DFT results

PtSnSb in P21/c by r²SCAN -> platinum 5d occupation number per atom 9.0, band center ε_5d − E_F of occupied Pt states -3.78 eV, tin 5s occupation number per atom 1.5, band center ε_5s − E_F of occupied Sn states -7.09 eV, tin 5p occupation number per atom 2.5, band center ε_5p − E_F of occupied Sn states -3.09 eV
NiPdAlF₆ in C2/c by r²SCAN+U -> maximum spin moment within an atomic sphere 1.74 μB, E(best non-AM order) − E(best AM order) -74 meV per magnetic atom
Sc6CoRu in I4/mmm, 99Ru Mössbauer spectrum by r²SCAN -> Ru isomer shift relative to Ru metal 0.14 mm/s, nuclear quadrupole coupling constant of ruthenium 0.05 mm/s, V_zz(Ru) 0.69 ×10²¹ V/m², electric field gradient asymmetry η at the ruthenium nucleus 0.00
Sc₆Ge₂PTe₃ in C2/m by r²SCAN -> elastic modulus c44 58.7 GPa, elastic modulus c55 58.4 GPa, elastic modulus c66 51.2 GPa, elastic modulus c15 -14.2 GPa, elastic modulus c25 14.4 GPa, elastic modulus c35 0.2 GPa
Ca₆Si₂NF in Fm3̄m by r²SCAN -> formation energy relative to the convex hull 0.0 meV per atom, E_coh per atom 3.99 eV atom⁻¹, mass density 2.53 g/cm^3
monoclinic RhBi₂ by r²SCAN -> mean atoms-in-molecules (AIM) charge on Rh -0.53 e, mean atoms-in-molecules (AIM) charge on Bi 0.27 e
Ni₈Pt₆Ga in P1̄ by r²SCAN -> magnetic moment per atom 0.52 μB/atom
SnNbCl₆ in C2/m by r²SCAN+rVV10 -> magnetic moment per atom 0.12 μB/atom
C₁₄H₁₈BrF₂NO₃ in P2₁ by r²SCAN+rVV10 -> hole effective mass along a 4.5 m₀, m_h* (∥ b) 15 m₀
Eu₂CdP₂ in Cmc2₁ by r²SCAN+rVV10 -> band center ε_3p − E_F of occupied P states -2.98 eV
TaCu₂Au₃ in P4/mmm by r²SCAN -> Fermi-level density of states g(E_F) in the presence of SOC 0.50 per eV per atom
C₁₄H₈Br₂S₂ in C2/c by r²SCAN+rVV10 -> effective mass m_n* for electrons 7° away from the c axis 0.72 m₀, electron eff. mass (7° off the (100) normal) 1.5 m₀, m_e*[010] 1.8 m₀
V₂OF₈ in P2/c by r²SCAN+rVV10 -> heat of formation -2.90 eV atom⁻¹
KEuPd₄ in F4̄3m by r²SCAN -> volume 19.6 Å^3/atom
Li₂SmTmSe₄ in P2/m by r²SCAN -> heat of formation -1.95 eV atom⁻¹
Pr3ReO8 in P21/c by r²SCAN shifted to the HSE06 gap -> n(589 nm) nearly ⊥ ab 2.42, 589 nm refractive index along an indicatrix axis inclined at 6° to a 2.44, refractive index along the b axis at 589 nm 2.47